- thermal ALD of Ir on Ir(211) using sequential pulses of Ir(hfac)(CO)2, O3 and H2, doses: 10 Pa for 2 s then 100 Pa for 10 s then 100 Pa for 10 s, with 5 s purges, hfac: hexafluoroacetylacetonate: a mean-field microkinetic model on optB88-vdW//rev-vdW-DF2 (worse than guessing on published processes) (remark: this model missed its lab check; every site acts as a step edge in the model; the precursor already loosens a ligand as it lands; the model has no sink for the precursor's carbon, so any that stays limits growth; self-limited growth; the cycles swing, perhaps falsely, and their mean is taken) net GPC (Ir, 200 °C) 2.7 atoms/nm²